DFT results

| formula | space group | system | theory | remark | result |
|---|---|---|---|---|---|
| hydroxylated α-Al2O3(0001) (15.3 bridging OH/nm²) | - | Al atom (bonded to 3 Cl, and to 3 O of the surface) of intact adsorbed Al2Cl6, θ = 0.73 nm⁻² | HSE06 ΔSCF on r2SCAN+rVV10 geometries | not checked against measurements; partly dissociated, with a bond stretched by over 18% | aluminum 2p3/2 core-electron binding energy shift (ΔCEBE) from Al bonded to 4 Cl in gaseous Al2Cl6 -3.56 eV |
| initially bare amorphous HfO2, then with 0.8 HCl per nm² added | - | recoil ejection of Cl from the surface, one trajectory with 6.135 eV imparted along the outward normal to the topmost atom, Cl, held to the surface by 1 Cl-Hf bond, 1.19 nm² surface cell at 0 K | r2SCAN molecular dynamics | a learned potential made the glass | magnetization integrated over the atomic spheres of the Cl at 10.3 fs 0.00 Bohr magnetons; magnetization integrated over the atomic spheres of the Cl at 19.3 fs 0.00 Bohr magnetons; magnetization integrated over the atomic spheres of the Cl at 29.8 fs 0.00 Bohr magnetons; magnetization integrated over the atomic spheres of the Cl at 41.8 fs 0.00 Bohr magnetons; magnetization integrated over the atomic spheres of the Cl at 55.3 fs 0.00 Bohr magnetons; magnetization integrated over the atomic spheres of the Cl at 70.3 fs 0.00 Bohr magnetons |
| amorphous SiO2 surface at a coverage of 4.1 OH per nm² | - | surface O atom (bonded to Si, and to W of the adsorbate; 0.5 Å below the adsorbate-free surface's top heavy atom; one of 2 alike) beside the adsorbed product of the step O-H* + O-WCl5* → (O)2WCl4* + HCl (earlier: WCl6 binds at O-H and loses Cl as HCl), θ = 0.69 nm⁻² | r2SCAN ΔSCF on r2SCAN+rVV10 geometries | its lab check passed, but had no case like this; one small patch, and a learned potential made the glass; the surface is metastable, as it has a lower form; the product may have lower forms | O 1s binding energy (referenced to the vacuum level of the adsorbate-free surface, calibrated to one measured line) 537.68 eV; EB(O 1s) − EB(substrate O 1s) -0.52 eV; initial-state contribution to the substrate-referenced oxygen 1s binding-energy shift 0.69 eV; final-state relaxation term in BE(O 1s) − BE(substrate O 1s) -1.21 eV |
| rearranged hydroxyl-terminated (OH) hexagonal La2O3(0001) slab in which Br atoms replace 5.0 OH groups per nm² | - | 1.20 nm² surface cell | rev-vdW-DF2//r2SCAN+rVV10 | a rebuilt layer, which a real surface needn't reach | shift of the vacuum level from the unmodified surface, relative to the potential deep in the slab 2.32 eV |
| adsorbed HCOOH on Ru(0001) bearing 0.6 preadsorbed 4-isopropyltoluene (p-cymene) molecules per nm² | - | 1.59 nm² cell, cymene: p-cymene | r2SCAN+rVV10//rev-vdW-DF2 | the same calculation in rev-vdW-DF2 missed its lab check on clean surfaces | surface binding energy of the adsorbate, Eb (negative if bound) -0.97 eV |
| aqueous-phase [Bi(CH3N5)(OH)2(H2O)3]+ | - | octahedral, singlet, ligand bound by 1 ring N, protonated at ring N; ligand, in any protonation state: 5-aminotetrazolate | ωB97M-V/SMD//B3LYP-D4 with 12 explicit outer waters | - | total charge on the outer waters from IAO population analysis 0.09 e |
| uncovered InAs (110) crystal face | - | etch step *InCl + HCl(g) → *InCl-Cl + H (on 1 As), where Cl is shared with In (HCl splitting its H-Cl bond; once the site has reacted with 1 HCl), 1.57 nm² surface cell | rev-vdW-DF2//r2SCAN+rVV10 | not checked against measurements | energy change on adsorption of the intact reactant (negative if bound) -0.68 eV; energy of reaction (infinitely separated reactants to product) -0.42 eV |
| amorphous InGaZnO4 | - | Ga atom (with a share of the trapped electrons; neighbours O at 1.85, 1.85 and 2.03 Å; nearest metal Ga at 2.49 Å; 1.55 Å from the defect) at an O vacancy holding one H (charge -1; as H on metal; the missing O was bonded to 2 Ga and 1 Zn; nearest metals Ga at 1.5 Å, Ga at 1.5 Å, Zn at 2.0 Å, Zn at 3.8 Å and In at 3.8 Å) | r2SCAN ΔSCF | not checked against measurements; a learned potential made the glass; metals trap two of the electrons, and in HSE06 such forms are almost never as stable as charge +1; without the cell's charged background, about 0.2 eV higher per unit of positive charge | Ga 2p BE shift vs. mean Ga BE of the defect-free film -0.53 eV |
| bixbyite Sc2O3 | - | diffusion of interstitial chlorine, path: the lowest for long-range travel, charge +1 | DFT (PBEsol) | a rival form or path lies close; not checked against measurements | migration volume (positive if pressure raises the barrier) -4.3 Å^3; dE_m/dε for in-plane biaxial strain, (001) plane (ε > 0 in tension, min. over orientations) -31 meV/%; strain derivative of the migration barrier for biaxial strain in the (001) plane (tensile positive), maximum over orientations 169 meV/%; lowest (signed) strain coefficient of the migration energy among orientations, under uniaxial tension along [110] -122 meV/%; (∂Em/∂ε)_max over orientations, uniaxial stress along [110], tension positive 99 meV/% |
| Y+P co-substituted HfO2 with the tetragonal P42/nmc structure (cation-site fractions: 6.25% Y, 6.25% P) | - | fully relaxed, single Hf28Y2P2O64 SQS | r2SCAN+rVV10 | the tetragonal cell is distorted, and is tetragonal only on average | mean Born effective charge on Y atoms 3.96 e; mean Born effective charge on Hf atoms 5.21 e; mean Born effective charge on P atoms 4.04 e; mean Born effective charge on O atoms -2.53 e |
| Os | P6_3/mmc | vacancy-assisted tin migration, on the Os sublattice, in a pair with one Os vacancy | PBEsol on r2SCAN geometries | not checked against measurements | activation energy for migration within the (001) plane 3.47 eV; upper-bound activation energy for migration in three dimensions 3.63 eV; highest saddle-point energy for solute jumps, relative to the most stable solute–vacancy pair 1.11 eV; vacancy–solute binding energy, positive for attraction 0.89 eV |
| fcc Rh Σ9 (221)[1-10] symmetrical tilt grain boundary containing Ta | - | replacing Rh, 2.31 solute atoms per nm² | LAK + Landauer transport | the same calculation in r2SCAN missed its lab check on pure metals' clean boundaries; may not be converged | segregation-induced change in GB specific resistance 0.116 fΩ m²; AR 0.513 fΩ m²; average probability of electron reflection 53.8 %; Landauer G/A 1.050 ×10¹⁵ S/m² |
| borosilicate glass with four B to 15 Si (modelled as Si30B8O72) | - | one CO2 molecule | transition-state theory on rev-vdW-DF2 on r2SCAN+rVV10 geometries | not checked against measurements; the glass is a bond-switching model; may hold only below about 10^4 Pa; uncertain by an order of magnitude or more; a real film may be far more permeable | common logarithm of the infinite-dilution permeability in mol m⁻¹ s⁻¹ Pa⁻¹ at T = 25 °C (median of 5 supercells) -31.0 |
| acetic-acid-assisted hydrolysis of the Si-O bond in SiF3-OSi(OH)3, a cluster model of SiO2, in aqueous solution | - | 1 M etchant, 3 more waters treated explicitly, associative channel | PBE0-D3(BJ)/SMD//B3LYP-D4 | this method missed its lab check; the change with temperature is unreliable; a lower path may exist | log10 of the reaction rate per bond in 1/s from the Eyring equation at 80 °C with 1 M etchant 5.5 |
| rutile-phase TiO2(110) without adsorbates | - | reaction MeOH → OMe* + H* (dissociative adsorption), 1.15 nm² surface cell | transition-state theory on RPBE//r2SCAN+rVV10 | r2SCAN+rVV10 missed its lab check on barriers; sensitive to the slab's thickness | log₁₀ of the first-order rate constant for reaction from the adsorbed state, in s⁻¹, at 100 °C 10.7; log₁₀ of the first-order rate constant for reaction from the adsorbed state, in s⁻¹, at 200 °C 11.1; log₁₀ of the first-order rate constant for reaction from the adsorbed state, in s⁻¹, at 300 °C 11.4; log₁₀ of the first-order rate constant for reaction from the adsorbed state, in s⁻¹, at 400 °C 11.5 |
| bixbyite In2O3 | Ia-3 | Al on In's site next to N on O's site, charge +2, spin 1/2, on the In site with 6 O at a mean 2.19 Å, about C1 symmetry, nucleus: In with 6 O at 2.10 to 2.28 Å, 3.18 Å from the atom with the most spin | PBEsol on HSE06 geometries | - | ¹¹⁵In nuclear quadrupole coupling constant 189 MHz; net unpaired spin inside the atomic Voronoi polyhedron 0.006 electrons |